First-principles data

Compound; Method; Remark; Nb-Cl distance in the transition state (breaking bond) [Å]; Net Bader charge on the adsorbate in the transition state [e]; Zero-point correction to the forward barrier [eV]
*NbCl2 → *NbCl + *Cl on NbSi2(10-12) (Si-terminated); rev-vdW-DF2; the saddle has no imaginary mode on a rigid slab; 3.38; -0.19; -0.02